DFT results

compound	space group	case	method	result
ω-Zr	-	-	r²SCAN	energy of formation 0.00 eV/atom
Sr2CoCrO6 (strontium cobalt chromium oxide)	Cm, #8	-	r2SCAN+U	bulk modulus 148 GPa
half-Heusler NiYSb	-	-	r2SCANh	net moment 0.00 μB/atom
Pd2B	Pnnm	-	GGA-PBEsol	bulk modulus 200 GPa
RbCu2TaTe4 (rubidium copper tantalum telluride)	Ama2, #40	-	HSE	theoretical band gap 1.78 eV
KGeON	Pca21	-	r²SCAN	energy of formation -1.17 eV/atom
Co8Al16B	R-3m	no spin	r²SCAN	energy of formation -0.27 eV/atom
LiIrIn2 intermetallic	Fm-3m, #225	-	r²SCAN	density 10.47 g/cm³; energy above competing phases -18 meV/atom; cohesive energy 3.78 eV/atom; states at Fermi level 0.35 per eV per atom
Fe5Ga2Ge (iron gallium germanide)	I4/mmm, #139	-	r²SCAN	bulk modulus 140 GPa
CsGdMgS3	Cmcm	-	r2SCAN+U ΔSCF, scaled to measurement	estimated energy of Ce³⁺'s lowest 4f-5d absorption 2.70 eV
Er3HfN4 (erbium hafnium nitride)	Cmmm, #65	-	r²SCAN	volume 13.2 Å³/atom
La3Cu3In intermetallic	Cmcm, #63	(010) slab	r²SCAN	adsorption energy of whole CH4 in r2SCAN -0.20 eV